{"compound": "α-cristobalite SiO2(101) surface with a single-silanol density of 4.9 nm⁻²", "system": "reaction O-Zr(NMe2)3* → O-Zr(NMe2)(NMeCH2)* + HNMe2 (hydrogen transfer between ligands; following O-H* + Zr(NMe2)4 → O-Zr(NMe2)3* + HNMe2; the grafted Zr is bonded to one O and one OH of the surface), 1.63 nm² cell", "method": "RPBE//r2SCAN+rVV10", "remark": "not checked against measurements; a lower path may exist; other bonds change too", "reverse barrier (from the adsorbed products) [eV]": 0.84}
{"compound": "Si(111) with every top Si atom bearing a single H", "system": "etch step (*Si)GeBr3 + H(g) → *Si• + GeHBr3(g) (H• breaking the last Ge-Si back bond, from the Ge side), 1.15 nm² cell", "method": "HSE06-D3(BJ)//r2SCAN+rVV10 with a ωB97M-V cluster correction", "remark": "r2SCAN+rVV10 missed its lab check on barriers; its electronic state is in doubt; semilocal DFT tends to lower or remove radicals' barriers; the saddle covers only a later part of the step; the saddle covers only part of the step", "reverse barrier (from the adsorbed products) [eV]": 0.95}
{"compound": "trivalent Si center back-bonded to two Si atoms and one O atom near the Si(001)/SiO2 interface", "system": "1.2 Å into the Si from interface 1, total charge 0, reaction: Si• + NH3 → Si-NH2 + H", "method": "r2SCAN+rVV10", "remark": "one path at one site in one model; the released atom ends up bonded, not free; an end point may not be fully relaxed; more than one step, with one saddle converged; the path dips below its end; not checked against measurements", "reverse barrier [eV]": 0.59}
{"compound": "a Si dangling bond (backed by two Ge and one O) near the interface of HfO2/SiO2 on Si0.75Ge0.25(001) strained to Si", "system": "0.4 Å into the Si0.75Ge0.25 from interface 4, the lower (001) face of Si0.75Ge0.25 against SiO2, total charge +1, reaction: Si-H → bare Si + H in a nearby bond", "method": "HSE", "remark": "one path at one site in one model; this method missed its lab check", "reverse barrier [eV]": 1.00}